DFT results

Q: What does r²SCAN give for Pd_Pt in CuPtRhNb (space group I-4m2, No. 119) (1 in every 8 substituted)?
A: The DOS within ~0.4 eV of EF is 0.409 states/eV per atom.

Task: estimate the r²SCAN result for L12 Ru3Nb (space group Pm-3m, No. 221).
Answer: DOS within ~0.4 eV of EF 1.059 states/eV per atom

Q: What does DFT-LDA give for Si_Ge in Ti5GeSb2 (space group C2/c, No. 15) (1 in every 4 substituted)?
A: The DOS within ~0.4 eV of EF is 0.911 states/eV per atom.

Task: estimate the r2SCAN+SOC result for a sheet of Ta2Te3.
Answer: DOS within ~0.4 eV of EF 0.402 states/eV per atom

Q: What does N12 give for MoVN2 (space group Pmm2, No. 25)?
A: The DOS within ~0.4 eV of EF is 0.491 states/eV per atom.

Q: What does r2SCAN+SOC give for A15 AlNb3?
A: The DOS within ~0.4 eV of EF is 1.206 states/eV per atom.

Q: What does GAM give for SrYO (space group C2/m)?
A: The DOS within ~0.4 eV of EF is 0.738 states/eV per atom.

Task: estimate the r2SCAN+D3(BJ)+SOC result for V_W (q = 0) (next to 4 Mo and 4 W) in Mo2W3Nb (space group P4/mmm, No. 123) (supercell of 24 atoms).
Answer: DOS within ~0.4 eV of EF 0.594 states/eV per atom

Task: estimate the AM05 result for Pb_Ni in γ′-AlNi3 (space group Pm-3m, No. 221) (Pb doping level: 16.7%).
Answer: DOS within ~0.4 eV of EF 0.588 states/eV per atom, net magnetic moment of the simulation cell (spin only) 0.000 μ_B and maximum atom-resolved spin moment 0.000 μ_B

Q: What does r2SCAN+SOC give for H_i (q = 0) in Ir7Zr (space group Fm-3m, No. 225) (supercell of 32 atoms)?
A: The DOS within ~0.4 eV of EF is 0.682 states/eV per atom.

Q: What does GGA-PBEsol give for Au_Pt (next to 2 Fe, 7 Pd and 3 Pt) in Pd5Pt5Fe2 (space group C2/m, No. 12) (1 in every 15 substituted)?
A: The DOS within ~0.4 eV of EF is 0.964 states/eV per atom, the electron spin polarization in an energy window around EF is -12.19 %, the net magnetic moment of the simulation cell (spin only) is 26.56 μ_B and the maximum atom-resolved spin moment is 3.252 μ_B.

Task: estimate the HISS result for As substituting for Sb (site 1 of 3) in hexagonal Sb2Te (space group P-3m1) (1 in 24) (remark: doubtful).
Answer: DOS within ~0.4 eV of EF 0.102 states/eV per atom

Q: What does GGA-PBEsol give for Sn8Si4Ge11N (space group Amm2, No. 38)?
A: The DOS within ~0.4 eV of EF is 0.235 states/eV per atom.

Task: estimate the HSE result for Ru2BaSb2 (space group Fmmm, No. 69).
Answer: DOS within ~0.4 eV of EF 0.283 states/eV per atom

Task: estimate the GGA-PBEsol result for Zr5S8 (space group C2/m, No. 12).
Answer: DOS within ~0.4 eV of EF 0.395 states/eV per atom

Task: estimate the r²SCAN result for C15 ZrMo2 (space group Fd-3m).
Answer: DOS within ~0.4 eV of EF 0.572 states/eV per atom